DFT results

Q: What does DFT (r2SCAN) give for the 193Ir nuclear gamma resonance (NGR) spectrum of Y5IrAu4 (P4/mmm, #123)?
A: The nuclear quadrupole splitting of Ir is -0.13 mm/s, the electric field gradient Vzz at Ir is -0.81 ×10²¹ V/m² and the ηQ(Ir) is 0.00.

Task: estimate the DFT (r2SCAN) result for RhCu2Au (P4/mmm, #123).
Answer: electric field gradient Vzz at Au 6.49 ×10²¹ V/m², ηQ(Au) 0.00, unsigned quadrupole coupling constant (QCC) of Au 85.9 MHz and maximum gold nuclear quadrupole resonance (NQR) frequency 42.9 MHz

Task: estimate the r2SCAN+rVV10 with HSE06 band edges result for monolayer BiClTe stacked on monolayer In2Se3-oct (remark: this method failed a lab check: barrier for holes).
Answer: valence band offset (In2Se3-oct relative to BiClTe) -0.884 eV

Q: What does r2SCAN with HSE06 band edges give for a tungsten-on-scandium antisite defect in ScWN3 (P21/m, #11)?
A: The trap depth Ec − Et (+/-) is 0.30 eV.

Q: What does DFT (r2SCAN) give for BaLa2Ru (R-3m, #166)?
A: The plasma frequency is 2.00 eV, the vF,rms is 3.08 ×10⁵ m/s, the bulk resistivity × electron mean free path is 40.8 ×10⁻¹⁶ Ω m², the smallest principal plasma frequency is 1.91 eV, the ωp,max is 2.15 eV and the resistivity–mean free path product along the best axis is 33.0 ×10⁻¹⁶ Ω m².

Task: estimate the DFT (r2SCAN) result for BiScIrO6 (P-31c, #163).
Answer: electric field gradient Vzz at Ir 3.05 ×10²¹ V/m², ηQ(Ir) 0.33, unsigned quadrupole coupling constant (QCC) of Ir 60.1 MHz and maximum iridium nuclear quadrupole resonance (NQR) frequency 30.6 MHz

Q: What does DFT (r2SCAN) give for the 193Ir Mössbauer spectrum of Ni3RuIr3 (P63/m)?
A: The nuclear quadrupole splitting of Ir is 0.33 mm/s, the electric field gradient Vzz at Ir is 1.89 ×10²¹ V/m² and the ηQ(Ir) is 0.87.

Q: What does r2SCAN with HSE06 band edges give for ScAs on InGaAs2(001) (remark: this method failed a lab check: a barrier's change between two contacts on one III–V crystal; this method failed a lab check: a barrier's change between two nitrides or other such compounds on Si or Ge)?
A: The n-type SBH is -0.17 eV and the p-type SBH is 0.69 eV.

Task: estimate the r2SCAN + spin-orbit coupling result for VCoNiIr (Pmmm, #47).
Answer: Ir orbital magnetic moment (spin quantization axis along c) 0.048 μ_B

Task: estimate the r2SCAN+rVV10 result for sodium hexahydroxyplatinate(IV) (P-3, #147) (300 K).
Answer: c-axis lattice thermal conductivity 3.5 W m⁻¹ K⁻¹

Task: estimate the r2SCAN + spin-orbit coupling result for LaCo3Cu2 (P6/mmm, #191).
Answer: magneto-crystalline anisotropy energy density K_MCA 0.56 MJ/m³ and magnetic anisotropy energy (MAE) 0.10 meV per magnetic atom

Q: What does r2SCAN + spin-orbit coupling give for Ti3MnPd12 (P4/mmm, #123)?
A: The Mn orbital magnetic moment (spin quantization axis along c) is 0.013 μ_B and the mL(Mn) with spins along the a direction is 0.013 μ_B.

Task: estimate the r2SCAN + spin-orbit coupling result for FeCo2Pt (I-4m2, #119).
Answer: Fe orbital magnetic moment (spin quantization axis along c) 0.065 μ_B, mL(Fe) with spins along the a direction 0.062 μ_B and mL(Pt) with spins along the a direction 0.091 μ_B

Task: estimate the r2SCAN+rVV10 result for Rb2PbHg2Te4 (C2/m, #12).
Answer: electric field gradient Vzz at Hg 19.0 ×10²¹ V/m², ηQ(Hg) 0.80, unsigned quadrupole coupling constant (QCC) of Hg 178 MHz and maximum mercury nuclear quadrupole resonance (NQR) frequency 98.1 MHz

Q: What does DFT (r2SCAN) give for AgBi2RuO8 (Cmmm)?
A: The 1D u_rms(Ag) at 298 K is 0.081 Å, the 1D u_rms(Bi) at 298 K is 0.072 Å, the 1D u_rms(Ru) at 298 K is 0.063 Å and the 1D u_rms(O) at 298 K is 0.096 Å.

Q: What does r2SCAN+rVV10 with HSE06 band edges give for sulfur substituting for fluorine in C32H28F6N8O4Zn (P-1, #2) (2i site at (0.5, 1.0, 0.66), in equilibrium with the host's decomposition products)?
A: The defect formation energy at mid-gap is 1.15 eV.

Task: estimate the DFT (r2SCAN) result for Ca2AgRuO6 (R3, #146).
Answer: 1D u_rms(Ag) at 298 K 0.080 Å, 1D u_rms(Ca) at 298 K 0.096 Å, 1D u_rms(Ru) at 298 K 0.071 Å and 1D u_rms(O) at 298 K 0.096 Å

Q: What does r2SCAN with HSE06 band edges give for chlorine substituting for oxygen in SnGeO4 (Cmmm, #65) (4i site at (0, 0.32, 0), under the growth conditions most favorable for the defect) (remark: further charges may be stable)?
A: The formation energy at the VBM for charge state +1 is -0.17 eV.

Q: What does DFT (r2SCAN) give for the 197Au nuclear gamma resonance (NGR) spectrum of La8Au2Zn (C2/m, #12)?
A: The nuclear quadrupole splitting of Au is 2.28 mm/s, the electric field gradient Vzz at Au is 20.9 ×10²¹ V/m² and the ηQ(Au) is 0.41.

Task: estimate the DFT (r2SCAN) result for Ba2IrO4 (I4/mmm, #139).
Answer: unsigned quadrupole coupling constant (QCC) of Ir 327 MHz and maximum iridium nuclear quadrupole resonance (NQR) frequency 163 MHz

Q: What does DFT (r2SCAN) give for CaY2IrO6 (P21/c, #14)?
A: The electric field gradient Vzz at Ir is -33.1 ×10²¹ V/m², the ηQ(Ir) is 0.30, the unsigned quadrupole coupling constant (QCC) of Ir is 652 MHz and the maximum iridium nuclear quadrupole resonance (NQR) frequency is 331 MHz.

Task: estimate the DFT (r2SCAN) result for the 197Au nuclear gamma resonance (NGR) spectrum of LaAuZn (Pnma, #62).
Answer: nuclear quadrupole splitting of Au 3.36 mm/s, electric field gradient Vzz at Au 31.7 ×10²¹ V/m² and ηQ(Au) 0.02

Task: estimate the hybrid DFT (HSE06) result for interstitial H in CuIn3P2Te2 (P-4m2).
Answer: trap level Et − Ev (+/-) 0.51 eV and trap depth Ec − Et (+/-) 0.29 eV

Q: What does r2SCAN with HSE06 band edges give for hafnium substituting for tantalum in tantalum(V) nitride (Cmcm, #63) (4c site (0, 0.2, 0.25), in equilibrium with the host's decomposition products)?
A: The defect formation energy at mid-gap is 0.72 eV.

Task: estimate the r2SCAN with HSE06 band edges result for antimony substituting for germanium in melilite-type Ba2ZnGe2O7 (in the growth regime where the defect forms most readily).
Answer: defect formation energy at mid-gap 0.83 eV

Task: estimate the DFT (r2SCAN) result for K2NaNp2O7 (Cmc21, #36).
Answer: formation energy from the elements -2.76 eV/atom

Task: estimate the DFT (r2SCAN) result for Cs3VO(CO3)(O2)2 (Cm, #8) (300 K).
Answer: lattice contribution to the thermal conductivity parallel to a 0.47 W m⁻¹ K⁻¹ and c-axis lattice thermal conductivity 0.64 W m⁻¹ K⁻¹

Q: What does DFT (r2SCAN) give for the 197Au Mössbauer spectrum of Sc2Ni2Au (P4/mbm)?
A: The nuclear quadrupole splitting of Au is 3.58 mm/s, the electric field gradient Vzz at Au is 33.7 ×10²¹ V/m² and the ηQ(Au) is 0.00.

Q: What does DFT (r2SCAN) give for Ca2Ir2P (C2/c, #15)?
A: The unsigned quadrupole coupling constant (QCC) of Ir is 745 MHz and the maximum iridium nuclear quadrupole resonance (NQR) frequency is 419 MHz.

Q: What does r2SCAN+rVV10 with HSE06 band edges give for a eulytine-type Bi4Ge3O12(100)/tetragonal Zr3GeO8(001) stack (remark: this method missed its lab check)?
A: The conduction band offset (Bi4Ge3O12 relative to Zr3GeO8) is -0.75 eV.

Q: What does r2SCAN+rVV10 give for Ca5P3 (I4/mcm, #140)?
A: The effective mass of electrons in the (001) plane is 0.64 m_e and the c-axis electron effective mass is 1.4 m_e.

Q: What does r2SCAN+rVV10 give for RbAu2PS4 (I222, #23)?
A: The unsigned quadrupole coupling constant (QCC) of Au is 605 MHz and the maximum gold nuclear quadrupole resonance (NQR) frequency is 305 MHz.